Calculated properties

At the r2SCAN+rVV10 level, I4/mmm NbGa3(001) on Fm-3m La(100) shows a work of separation of 2.66 J/m², a shortest distance across of 3.08 Å and a contact potential of 1.81 eV.

According to r2SCAN+rVV10, Cmcm SrSn(010) on Fddd TiGe2(010) has a work of separation of 1.05 J/m², a shortest distance across of 3.35 Å and a contact potential of -2.70 eV.

According to r2SCAN+rVV10, a P6_3/mcm Ti5Si3 (10-10)/Fm-3m Cu (100) junction, lattice match 2 has a work of separation of 3.77 J/m², a shortest distance across of 2.31 Å and a contact potential of 0.0928 eV.

At the r2SCAN+rVV10 level, a P6/mmm TaB2 (10-11)/Fm-3m Cu (111) junction, lattice match 2 shows a work of separation of 3.28 J/m², a shortest distance across of 2.10 Å and a contact potential of -0.428 eV.

According to r2SCAN+rVV10, a F-43m InP (111)A/Fm-3m Li2O (111) junction, lattice match 2 has a work of separation of 0.595 J/m², a shortest distance across of 2.46 Å and an interface dipole of 2.14 eV.

At the r2SCAN level, PdSi on Ge(110) shows an interface energy of 0.561 J/m².

At the r2SCAN+rVV10 with HSE06 band edges level, Fm-3m Co2FeGa (100) on Pa-3 PtP2 (100) (remark: this method failed a lab check: a barrier's change between two metals on one substrate) shows an electron barrier of 0.848 eV and a hole barrier of 0.909 eV.

At the r2SCAN+rVV10 level, a P6_3/mmc Ru2B3 (10-11)/Fm-3m Cu (100) junction shows a work of separation of 3.78 J/m², a shortest distance across of 2.02 Å and a contact potential of 0.610 eV.